dissociative ionization of gaseous BCl2(OH) by electron impact to give BCl2 + OH⁺ + 2 e⁻ by r²SCAN-D4//ωB97X-D3(BJ) (remark: not checked against measurements) → Eth (thermochemical, 0 K) 19.02 eV